formula & space group & functional & volume per atom [Å^3/atom] \\
\hline
tetragonal Sc$_2$InN$_3$ & I4mm & r²SCAN & 15.3 \\